First-principles data

| formula | space group | method | result |
|---|---|---|---|
| Ba2Mg3 | Fdd2 | r2SCAN meta-GGA | cell volume per atom 40 Å³/atom |
| Ce2Mn2C3 | C2/m | r2SCAN meta-GGA | cell volume per atom 14 Å³/atom |
| Mg2Pd4InSn | R-3m | r2SCAN meta-GGA | density of states at the Fermi energy including spin-orbit interaction 0.32 per eV per atom |
| Ti5CSb3 | P63/mcm | r2SCAN meta-GGA | unscreened free-carrier plasma energy ħω_p 2.00 eV; minimum Drude plasma frequency over polarization directions 1.79 eV; first (lowest) plasmon energy 17.40 eV; total solar absorptance of an opaque surface 47 %; daylight transmittance of a 10 nm film 22 %; energy width ΔE of the hyperbolic window 0.00 eV |